First-principles data

TiNiPd (space group C2/m) was studied in r2SCAN, where its Vzz at the Ti nucleus equals -1.62 ×10²¹ V/m², its ηQ(Ti) equals 0.20, its magnitude of the Ti quadrupole coupling constant equals 9.65 MHz, its maximum titanium nuclear quadrupole resonance (NQR) frequency equals 2.06 MHz, its Vzz at the Ni nucleus equals -5.77 ×10²¹ V/m² and its ηQ(Ni) equals 0.55.
Fe(CF3SO3)2·6H2O (space group P-1) was studied in r2SCAN+U+rVV10, where its Vzz at the Fe nucleus equals 19.3 ×10²¹ V/m², its ηQ(Fe) equals 0.31, its Vzz at the C nucleus equals -3.36 ×10²¹ V/m², its ηQ(C) equals 0.01, its Vzz at the S nucleus equals 0.41 ×10²¹ V/m² and its ηQ(S) equals 0.51.
Within r2SCAN, Cs3(SeO4)F (space group I4/mcm) is found to have a Vzz at the Se nucleus of -0.43 ×10²¹ V/m², a ηQ(Se) of 0.00, a Vzz at the O nucleus of 16.7 ×10²¹ V/m², a ηQ(O) of 0.03, a magnitude of the O quadrupole coupling constant of 10.4 MHz and a maximum oxygen nuclear quadrupole resonance (NQR) frequency of 3.11 MHz.
SrGaGe3 (space group P21/m) was studied in r2SCAN, where its Vzz at the Sr nucleus equals -3.96 ×10²¹ V/m², its ηQ(Sr) equals 0.83, its magnitude of the Sr quadrupole coupling constant equals 29.2 MHz, its maximum strontium nuclear quadrupole resonance (NQR) frequency equals 4.59 MHz, its Vzz at the Ga nucleus equals -1.51 ×10²¹ V/m² and its ηQ(Ga) equals 0.03.
Pd4Se (space group P-421c) was studied in r2SCAN, where its Vzz at the Se nucleus equals 2.36 ×10²¹ V/m² and its ηQ(Se) equals 0.00.
C12H8B2I2 (space group C2/m) was studied in r2SCAN+rVV10, where its Vzz at the B nucleus equals 3.58 ×10²¹ V/m², its ηQ(B) equals 1, its magnitude of the B quadrupole coupling constant equals 3.51 MHz, its maximum boron nuclear quadrupole resonance (NQR) frequency equals 2.03 MHz, its Vzz at the I nucleus equals 57.1 ×10²¹ V/m² and its ηQ(I) equals 0.52.
LuMn2Si2 (space group I4/mmm) was studied in r2SCAN, where its Vzz at the Lu nucleus equals -9.62 ×10²¹ V/m², its ηQ(Lu) equals 0.00, its magnitude of the Lu quadrupole coupling constant equals 811 MHz, its maximum lutetium nuclear quadrupole resonance (NQR) frequency equals 174 MHz, its Vzz at the Mn nucleus equals 1.30 ×10²¹ V/m² and its ηQ(Mn) equals 0.00.
Rb3MgCd2Cl9 (space group P-3m1) was studied in r2SCAN+rVV10, where its Vzz at the Mg nucleus equals 0.042 ×10²¹ V/m², its ηQ(Mg) equals 0.00, its magnitude of the Mg quadrupole coupling constant equals 0.200 MHz, its maximum magnesium nuclear quadrupole resonance (NQR) frequency equals 0.060 MHz, its Vzz at the Cd nucleus equals -0.143 ×10²¹ V/m² and its ηQ(Cd) equals 0.00.
Within r2SCAN, Co6RhPt (space group P-6m2) is found to have a Vzz at the Rh nucleus of -0.51 ×10²¹ V/m² and a ηQ(Rh) of 0.00.
Within r2SCAN, LaMg8Al4 (space group I4/mmm) is found to have a Vzz at the La nucleus of -2.18 ×10²¹ V/m², a ηQ(La) of 0.00, a magnitude of the La quadrupole coupling constant of 10.9 MHz, a maximum lanthanum nuclear quadrupole resonance (NQR) frequency of 2.33 MHz, a Vzz at the Al nucleus of -0.72 ×10²¹ V/m² and a ηQ(Al) of 0.43.
Within r2SCAN, Sr2Mg6Al (space group C2/m) is found to have a Vzz at the Sr nucleus of -1.34 ×10²¹ V/m², a ηQ(Sr) of 0.50, a magnitude of the Sr quadrupole coupling constant of 9.88 MHz, a maximum strontium nuclear quadrupole resonance (NQR) frequency of 1.61 MHz, a Vzz at the Al nucleus of -1.57 ×10²¹ V/m² and a ηQ(Al) of 0.22.
Mg4Au2In (space group R-3m) was studied in r2SCAN, where its Vzz at the In nucleus equals 0.44 ×10²¹ V/m², its ηQ(In) equals 0.00, its magnitude of the In quadrupole coupling constant equals 8.22 MHz and its maximum indium nuclear quadrupole resonance (NQR) frequency equals 1.37 MHz.